Computed values

monoclinic BiScO<sub>4</sub> (bismuth scandium oxide) (P2/c, no. 13), evaluated at temperature T = 300 K by DFT (r2SCAN) -> grain-interior phonon thermal conductivity parallel to a at 100 nm grain size 6.2 W/m·K, κ<sub>L</sub> along b in a single 100 nm grain 5.7 W/m·K, intragrain lattice thermal conductivity along c for a grain size of 100 nm 7.2 W/m·K
orthorhombic La<sub>2</sub>MoTe<sub>3</sub>O<sub>12</sub> (Pnma, no. 62) by DFT (r2SCAN) -> static k value 12
orthorhombic Rb<sub>2</sub>LiAlBi<sub>2</sub> intermetallic (Ibam, no. 72) by r2SCAN + SOC (remark: The undoped crystal's own electrons and holes change the coefficient by 10 μV/K or more up to 10¹⁸ per cm³ at 600 K and up to 10¹⁹ at 900 K, and the second set's often at heavier doping and lower temperature too. Those values hang on the gap, and on giving electrons and holes the same relaxation time. r2SCAN usually makes a gap too narrow. HSE06 gives these bands a gap of 0.55 eV) -> relaxation-time-normalized electrical conductivity of the undoped crystal at 300 K 3.4e-05 ×10¹⁸ per Ω m s, relaxation-time-normalized electrical conductivity of the undoped crystal at 600 K 0.016 ×10¹⁸ per Ω m s, relaxation-time-normalized electrical conductivity of the undoped crystal at 900 K 0.20 ×10¹⁸ per Ω m s
monoclinic SrZnTi<sub>2</sub>O<sub>6</sub> (strontium zinc titanium oxide) (C2/c, no. 15) by DFT (r2SCAN) -> electron polaron coupling constant α 6.25, Fröhlich α (holes) 4.65, hole polaron binding energy 320 meV, average ħω_LO 63 meV
monoclinic CsNdP<sub>4</sub>O<sub>12</sub> (P2<sub>1</sub>, no. 4) by DFT (r2SCAN) -> elastic stiffness C46 4.2 GPa
tetragonal Mn<sub>2</sub>GeSe<sub>4</sub> (I-42m, no. 121), evaluated at temperature T = 300 K by r2SCAN+rVV10 -> frequency below which phonons contribute 50% of κ<sub>L</sub> in 100 nm grains 39 cm⁻¹, frequency below which phonons contribute 90% of κ<sub>L</sub> in 100 nm grains 88 cm⁻¹
Ba2YNbO6 (Fm-3m), holes by r2SCAN + SOC -> max. power factor/τ (T = 300 K) 35 ×10¹⁰ W/(m K² s), max. power factor/τ (T = 600 K) 61 ×10¹⁰ W/(m K² s), max. power factor/τ (T = 900 K) 74 ×10¹⁰ W/(m K² s)
monoclinic Mg<sub>2</sub>MnSc<sub>2</sub>S<sub>6</sub> (magnesium manganese scandium sulfide) (C2/m, no. 12) by DFT (r2SCAN) -> square root of the per-axis mean-square displacement (MSD) of Mg at 298 K 0.100 Å, square root of the per-axis mean-square displacement (MSD) of Mn at 298 K 0.115 Å, square root of the per-axis mean-square displacement (MSD) of Sc at 298 K 0.087 Å, square root of the per-axis mean-square displacement (MSD) of S at 298 K 0.085 Å
cubic Th (Fm-3m, no. 225) by PBEsol + SOC -> electron-phonon coupling parameter λ<sub>ep</sub> 0.48, superconducting critical temperature T<sub>c</sub> 0.58 K, superconducting critical temperature T<sub>c</sub> (anisotropic calculation) 0.63 K, McMillan superconducting critical temperature 0.64 K, Tc (Allen-Dynes) 0.65 K, superconducting pairing gap 0.088 meV; vs experiment: superconducting temperature 1.4 K
monoclinic Cd<sub>2</sub>Ge<sub>2</sub>As<sub>3</sub>P (C2, no. 5), mobile electrons by r2SCAN + SOC (remark: The undoped crystal's own electrons and holes change the coefficient by 10 μV/K or more up to 10¹⁸ per cm³ at 900 K, and the second set's often at heavier doping and lower temperature too. Those values hang on the gap, and on giving electrons and holes the same relaxation time. r2SCAN usually makes a gap too narrow. HSE06 gives these bands a gap of 0.83 eV) -> S at carrier concentration 1e+18 cm⁻³ and T = 300 K -125 μV K⁻¹, S at carrier concentration 1e+19 cm⁻³ and T = 300 K -40 μV K⁻¹
Cu2ZnSnS4 (P-42c) by DFT (r2SCAN) -> maximum thickness-shear electromechanical coupling coefficient k² 0.7 %, thin-film piezo coefficient e31f (max.) 0.20 C/m², max. energy harvesting FoM 0.38 GPa
cubic MgSc<sub>2</sub>O<sub>4</sub> (magnesium scandium oxide) (Fd-3m, no. 227), evaluated at temperature T = 300 K by DFT (r2SCAN) -> median MFP of heat-carrying phonons 110 nm, median v<sub>g</sub> of heat-carrying phonons 4.6 km/s, median τ<sub>ph</sub> (heat carriers) 23 ps
triclinic NdVO<sub>3</sub> (neodymium vanadium oxide) (P-1, no. 2) by r2SCAN+U and HSE06 -> clamped-ion dielectric permittivity ε(∞) 4.91, lattice contribution to the static dielectric constant 14.3, optical refractive index 2.22, optical birefringence 0.125, reflectivity below the band gap 0.143, electronic contribution to the polarizability 8.04 Å³ per formula unit
3R-CaGe2 (R-3m) by DFT (r2SCAN) -> F<sub>vib</sub> including zero-point energy at 50 K 30 meV/atom, F<sub>vib</sub> including zero-point energy at 100 K 27 meV/atom, F<sub>vib</sub> including zero-point energy at 200 K 8 meV/atom, F<sub>vib</sub> including zero-point energy at 298 K -21 meV/atom, F<sub>vib</sub> including zero-point energy at 600 K -155 meV/atom, F<sub>vib</sub> including zero-point energy at 1000 K -391 meV/atom
orthorhombic Ba<sub>3</sub>P<sub>4</sub> (barium phosphide) (Fdd2, no. 43) by r2SCAN+rVV10 -> phonon cutoff frequency 406 cm⁻¹, highest longitudinal-optic mode frequency at the Brillouin zone centre 406 cm⁻¹, first moment of the normalized phonon density of states 166 cm⁻¹, Debye temp. (from avg. phonon frequency) 319 K, maximum phonon gap 80 cm⁻¹, ZPVE 30.9 meV/atom
monoclinic TiS<sub>3</sub> (titanium sulfide) (P2<sub>1</sub>/m, no. 11), p-type conduction by r2SCAN + SOC (remark: The undoped crystal's own electrons and holes change the coefficient by 10 μV/K or more up to 10¹⁹ per cm³ at 600 K and up to 10¹⁹ at 900 K, and the second set's often at heavier doping and lower temperature too. Those values hang on the gap, and on giving electrons and holes the same relaxation time. r2SCAN usually makes a gap too narrow. HSE06 gives these bands a gap of 1.08 eV) -> S at carrier concentration 1e+18 cm⁻³ and T = 300 K 532 μV K⁻¹, S at carrier concentration 1e+19 cm⁻³ and T = 300 K 335 μV K⁻¹, S at carrier concentration 1e+20 cm⁻³ and T = 300 K 142 μV K⁻¹, S at carrier concentration 1e+21 cm⁻³ and T = 300 K 57 μV K⁻¹